{"compound": "dissociation of adsorbed CO into C and O adatoms on the Al-terminated NiAl(100) surface", "method": "harmonic transition-state theory on optB88-vdW//rev-vdW-DF2", "remark": "the same calculation in rev-vdW-DF2 missed its lab check on barriers", "200 °C forward rate constant, log10(k/s⁻¹)": 9.0, "300 °C forward rate constant, log10(k/s⁻¹)": 9.7, "400 °C forward rate constant, log10(k/s⁻¹)": 10.1, "common logarithm of the rate constant of the back reaction in s⁻¹ per site, at 300 °C and unit coverages": -6.7, "log10 of the fraction of gas-phase collisions with the surface that lead to reaction at 300 °C": 0.0}
{"compound": "amorphous In-Zn oxide (In:Zn = 1:2)", "system": "O atom (neighbours Zn at 1.95 Å (which has 5 O), Zn at 1.95 Å (4 O), Zn at 2.01 Å (5 O), In at 2.11 Å (5 O); 3.52 Å from the defect) at an O vacancy holding one H (charge +1; as H on metal; the missing O was bonded to 1 In and 3 Zn; nearest metals Zn at 1.7 Å, Zn at 2.0 Å, Zn at 2.3 Å, In at 2.8 Å and In at 3.1 Å)", "method": "DFT (r2SCAN)", "remark": "such values missed their lab check; a learned potential made the glass; includes a lasting rearrangement of the glass", "C_Q(¹⁷O) [MHz]": -2.35, "asymmetry parameter of the nuclear quadrupole interaction": 0.83}
{"compound": "amorphous Ga-Zn oxide (Ga:Zn = 1:1)", "system": "Ga atom (neighbours O at 1.83, 1.93, 1.95, 1.95 and 2.12 Å; nearest metal Zn at 3.12 Å), defect-free, quenched sample 3", "method": "DFT (r2SCAN)", "remark": "not checked against measurements; a learned potential made the glass", "initial-state Ga 1s core-level binding energy shift relative to the Ga average in the defect-free film [eV]": -0.15}
{"compound": "pristine Ir(111) slab", "system": "band of the Ir-F stretch of F bonded to Ir (mixed with the skeletal bend at B bonded to two F and Ir; one mode per cell) at the reacting site before the step F* + BF2* → BF3 (earlier: BF3 dissociates at its bond to F), lateral cell size 1.0 nm²", "method": "r2SCAN+rVV10", "remark": "not checked against measurements", "per-cell infrared absorption intensity for light polarized normal to the surface [km/mol]": 3.7}
{"compound": "glassy Si₄O₅N₂", "system": "reaction Si-O + H2 → Si-H + H-O of one molecule with one Si-O bond, in the activated complex formed at one typical bond 1.63 Å long, with 2 O and 2 N around the attacked silicon and 2 Si around the outgoing oxygen at 152° to the bond", "method": "r2SCAN+rVV10", "remark": "a learned potential made the glass; the highest of 2 saddles", "imaginary vibrational frequency with the remaining glass atoms frozen [cm^-1]": 977, "d(Si–O) between the attacked and leaving atoms [Å]": 1.85, "Si(attacked)–H(attacking, from the molecule) distance [Å]": 1.62, "distance between the attacking H of the molecule and the transferred H [Å]": 1.17, "O(leaving)–H(transferred) distance [Å]": 1.12}
{"compound": "Si atom adsorbed on the Si termination of MnP-type PdSi(001)", "system": "lowest-energy termination, no surface reconstruction", "method": "DFT-PBEsol", "remark": "not checked against measurements; a lower form of the defect may exist; may depend on the cell's size; may not be converged with the cell's size; this ideal face wouldn't be stable in equilibrium", "E_f^eff at 300 °C (relative to stoichiometric bulk) [eV]": -1.37}
{"compound": "rutile TiO2", "space_group": "P42/mnm", "system": "Co on Ti's site, charge -1, spin 2, about D2h symmetry, nucleus: Ti with 6 O at 1.94 to 1.99 Å, 3.55 Å from the atom with the most spin, mean of 4 alike", "method": "PBEsol on HSE06 geometries", "remark": "hardly checked against measurements for such a metal; the ground state is unsure", "isotropic HFCC of titanium-47 [MHz]": 0.05, "⁴⁷Ti anisotropic hyperfine coupling b (A∥ = a + 2b) [MHz]": -0.22}
{"compound": "2-atom Mg cluster supported on α-cristobalite SiO₂(101) with a single-silanol density of 4.9 nm⁻²", "system": "adsorption only, no surface reaction", "method": "HSE06+D3(BJ)//r2SCAN+rVV10", "remark": "the same calculation in r2SCAN+rVV10 missed its lab check; may include a change of the surface itself", "flat-lying to heaped or upright conversion energy [eV]": 0.24}
{"compound": "Al3 Sc1", "space_group": "Pm3̄m", "system": "In randomly substituted for Al, c = 5.8/100 per lattice site, or 8% relative to Al sites only", "method": "DFT-PBEsol", "density ρ [g/cm³]": 3.51, "volume change relative to the perfect crystal with the same number of lattice sites (uncertainty at least 0.5 percentage points) [%]": 2.1}
{"compound": "non-crystalline In–Ga–Zn oxide with [In]:[Ga]:[Zn] = 1:4:1", "system": "O atom (of a hydroxyl; neighbours Ga at 1.93 Å (which has 5 O), In at 2.30 Å (6 O); H at 0.967 Å; 0.97 Å from the defect) at interstitial H (charge +1; as a hydroxyl; nearest metals Ga at 2.4 Å, In at 2.8 Å, Ga at 2.8 Å, Ga at 3.0 Å and In at 3.1 Å)", "method": "r2SCAN with half a core hole", "remark": "such values missed their lab check; a learned potential made the glass", "O K-edge XANES onset shift (same atom, with defect minus without) [eV]": 2.34, "defect-induced shift of the same atom's O K-edge absorption centroid [eV]": 1.54}
{"compound": "Rh_Co defect 3.0 Å beneath the Co/Si-terminated (100) surface of CoSi", "method": "rev-vdW-DF2", "remark": "this method missed its lab check on pure metals", "ΔE_seg (this site minus the equivalent site at 4.3 Å depth) [eV]": -0.07}
{"compound": "gas-phase ligand exchange between RuOF₄ and SiH(CH₃)₃ to form RuH(O)F₃ and SiF(CH₃)₃", "method": "ωB97X-D3(BJ)", "length of the first reactant's ruthenium–fluorine bond undergoing reaction [Å]": 1.83, "BO_Mayer(Ru–F) of the reacting bond in reactant 1": 0.83, "q(Ru) (Hirshfeld, reactant 1) [e]": 1.00, "d(Si–H) of the reacting bond in the second reactant [Å]": 1.49, "Mayer bond index for the Si-H bond that reacts in the second reactant": 0.94, "silicon partial charge in reactant 2 (Hirshfeld scheme) [e]": 0.36}
{"compound": "La,Ta co-doped antipolar orthorhombic Pbca ZrO₂ with 6.25% La and 6.25% Ta on the cation sites", "system": "polar-phase (001) in-plane lattice, ε∥ = 0%, this phase in its lowest-energy epitaxial orientation, single quasirandom Zr₂₈La₂Ta₂O₆₄ supercell", "method": "HSE06 on r2SCAN+rVV10 geometries", "remark": "not checked against measurements", "calculated band-gap energy (counting any defect levels) [eV]": 5.13}
{"compound": "clean (100)-oriented TiN surface", "system": "surface Ti atom (bonded to 5 N, and to C of the adsorbate; 0.1 Å below the adsorbate-free surface's top heavy atom) beside intact adsorbed MgCp2, coverage 0.86 × 10¹⁴ cm⁻²", "method": "PBEsol ΔSCF on r2SCAN+rVV10 geometries", "remark": "its lab check passed, but had no case like this; partly dissociated, with a bond stretched by over 18%; its calibration, in a metal, may not carry over", "binding energy of the Ti 2p3/2 photoemission line (zero at the Fermi level, calibrated using one measured line) [eV]": 454.85}
{"compound": "Zn interstitial near the amorphous Al₂O₃/amorphous InGaZn₄O₇ interface", "system": "0.7 Å into the amorphous Al2O3 from interface 1, bonded to 4 O at charge +2", "method": "hybrid DFT (HSE06)", "remark": "one site in one model", "total spin magnetisation in charge state +2 [Bohr magnetons]": 0.00, "length of the shortest bond formed by the Zn atom, with O, charge state +2 [Å]": 1.912, "atomic charge of Zn in the intrinsic atomic orbital basis, charge state +2 [e]": 1.53}
{"compound": "ferroelectric LiNbO₃", "space_group": "R3c", "system": "Sn_Li, each chemical potential set to the energy per atom of the pure element", "method": "hybrid DFT (HSE06)", "remark": "not checked against measurements", "defect formation enthalpy with the Fermi energy at midgap [eV]": 0.19}
{"compound": "α-Al₂O₃", "space_group": "R3̄c", "system": "La_Al-Ga_Al associate, charge -1, spin 1/2, about C1 symmetry, nucleus: Ga with 5 O at 1.98 to 2.26 Å, part of the defect and with the most spin", "method": "PBEsol on HSE06 geometries", "remark": "this charge is never the stable one; the isotropic part lacks core polarization", "isotropic hyperfine parameter a(⁶⁹Ga) [MHz]": 7501, "axial hyperfine coupling constant b of ⁶⁹Ga (with A∥ = a + 2b) [MHz]": 6.52}
{"compound": "Cs_ad on free-standing ML 2H-MoS₂", "method": "rev-vdW-DF2", "remark": "a shallow level, mostly set by the cell's size; depends on the cell's size; such values missed their lab check", "(0/+1) defect level above the top of the valence band [eV]": 1.38, "donor ionization energy (0/+1) [eV]": 0.35, "(+1/0) charge transition level relative to the vacuum level [eV]": -4.78}
{"compound": "amorphous In-Zn mixed oxide with a molar In-to-Zn ratio of 2:1", "system": "Zn atom (bonded to 4 O; to 5 O without the defect; 3.70 Å from the defect) at an O vacancy (charge 0; the missing O was bonded to 4 In; nearest metals In at 1.4 Å, In at 2.0 Å, In at 2.4 Å, In at 2.8 Å and Zn at 3.7 Å)", "method": "DFT (r2SCAN)", "remark": "not checked against measurements; a learned potential made the glass; with the core hole its sign may differ", "initial-state Zn 1s core-level binding energy shift relative to the Zn average in the defect-free film [eV]": 0.17, "Zn 1s binding energy shift in the initial-state approximation, relative to the same atom without the defect [eV]": 0.17}
{"compound": "AlN with dual cation substitution by Mg (16.7%) and Ti (16.7%) in the layered-hexagonal (h-BN-type) phase, layers held planar", "system": "epitaxially strained to the (0001) plane of the wurtzite phase at +1% biaxial strain, single Al₃₂Mg₈Ti₈N₄₈ SQS", "method": "HSE06 on r2SCAN+rVV10 geometries", "remark": "not checked against measurements", "valence band maximum relative to that of the wurtzite film, aligned at the anions [eV]": 0.76, "energy of the lowest unoccupied state measured from the wurtzite film's, with the anions as the common reference [eV]": -0.53}
{"compound": "Hf1 O2", "space_group": "Pca2₁", "system": "Mg_Hf-F_O associate, charge 0, spin 1/2, on the O site with 3 Hf at a mean 2.10 Å, about C1 symmetry, nucleus: Hf with 7 O at 2.02 to 2.27 Å, 2.27 Å from the atom with the most spin", "method": "hybrid DFT (HSE06)", "remark": "this charge is never the stable one; the electron may be partly the host's own; the isotropic part lacks core polarization", "hafnium-177 hyperfine interaction tensor eigenvalue closest to zero [MHz]": -13.5, "principal component of A(¹⁷⁷Hf) with the second-largest magnitude [MHz]": -14.5, "principal component of A(¹⁷⁷Hf) with the largest absolute value [MHz]": -15.7}
{"compound": "CH2CH2I adsorbed on Rh(111) precovered with 3.0 PF3 per nm²", "system": "1.01 nm² cell", "method": "RPBE//rev-vdW-DF2", "remark": "the same calculation in rev-vdW-DF2 missed its lab check on clean surfaces; an adsorbed state may be short-lived", "ΔE_form with CH₄, HI and H₂ gases as the energy reference [eV]": 2.60}
{"compound": "rutile GeO₂", "system": "Si_Ge-Sb_Ge associate, charge +1, atom: Sb with 6 O at 1.95 to 1.96 Å, part of the defect", "method": "PBEsol ΔSCF on r2SCAN geometries", "remark": "such values missed their lab check, which had only other elements", "Sb 3d binding energy minus that of antimony substituting for germanium in charge state +1 [eV]": 0.03}
{"compound": "Mg1 O2 Zn1", "space_group": "Pmc2₁", "system": "Rh_Mg, ordered phase of the alloy", "method": "hybrid DFT (HSE06)", "d_min(Rh–O), q = +3 [Å]": 1.82, "Rh off-site displacement, q = +3 [Å]": 0.35, "d_min(Rh–O), q = +2 [Å]": 1.90, "Rh off-site displacement, q = +2 [Å]": 0.40, "d_min(Rh–O), q = +1 [Å]": 1.99, "Rh off-site displacement, q = +1 [Å]": 0.28}